Q: What does DD-PBE0 on HSE06 geometries give for interstitial Mo in wurtzite GaN in P63mc (charge +3, spin 3/2, about Cs symmetry, nucleus: Ga with 4 N at 1.81 to 2.07 Å and 1 Mo at 2.44 Å, 2.44 Å from the atom with the most spin, mean of 2 alike)?
A: The ⁶⁹Ga nuclear quadrupole coupling eQV_zz/h is -64.7 MHz and the net spin within the atom's Voronoi cell is 0.029 electrons.